Simulation summary

According to AM05, Cd substituting for Ag in AgCuAsO4 in I-4 (1 in 4) (remark: doubtful: the moment doesn't fit the electron count, so bands are partly filled on this k-mesh) has a net spin moment of the cell of 1.571 μB and a largest spin moment on one atom of 0.405 μB. According to HSE06, a neutral Ru-on-La antisite in La2Ru3Co in No. 166 (24 atoms/cell) has a net spin moment of the cell of 7.913 μB and a largest spin moment on one atom of 2.021 μB.